Simulation summary

compound, functional, log10(kf/s⁻¹) at 200 °C, log10(kf/s⁻¹) at 300 °C, log10(kf/s⁻¹) at 400 °C, "log₁₀(k_−1/s⁻¹), reverse step, per site with θ = 1 for each reacting adsorbate, T = 300 °C"
surface reaction CH3C(C)C(CH3)O_ads → CH3C(C)C(CH2)O_ads + H_ads on single-crystal Ru(0001), harmonic transition-state theory on RPBE//rev-vdW-DF2, 4.3, 5.7, 6.7, 6.7